Within TM, rhombohedral Mo₃AsP₂ [R32, no. 155] is found to have an enthalpy of formation of -0.58 eV/atom.
hexagonal Ag₂GaAlO₄ [P6̄m2, no. 187] was studied in GGA-PBEsol, where its enthalpy of formation equals -1.65 eV/atom.